Simulation summary

| Formula | System | Functional | Remark | dTS(Si–Cl), reacting atoms [Å] | dTS(Hf–O), reacting atoms [Å] | dTS(Si–O), reacting atoms [Å] | dTS(Hf–Cl), reacting atoms [Å] |
|---|---|---|---|---|---|---|---|
| amorphous HfO2 film surface with an areal OH density of 6.7/nm² | reaction O-[C3H7Cl2Si]* + HfCl4 → O-HfCl3* + [C3H7Cl2Si]Cl* at a full inhibitor layer of trichloro(propyl)silane (bound by Si(nPr)Cl3 + H* → SiC3H7Cl2* + HCl; 2.5 per nm²), less one molecule per cell,, 1.19 nm² cell | r2SCAN+rVV10 | an unconfirmed saddle; one patch of a glass that a learned potential made | 2.18 | 1.92 | 2.45 | 3.68 |
| amorphous SiO2 film surface with an areal OH density of 4.1/nm² | reaction O-[C5H10F3Si]* + HfCl4 → O-HfCl3* + [C5H10F3Si]Cl at a full inhibitor layer of (dimethylamino)dimethyl(3,3,3-trifluoropropyl)silane (bound by SiMe2(C2H4CF3)(NMe2) + H* → SiC5H10F3* + C2H7N; 2.1 per nm²), less one molecule per cell,, 1.45 nm² cell | r2SCAN+rVV10 | one patch of a glass that a learned potential made; the slab has a lower form | 2.51 | 2.25 | 2.00 | 2.45 |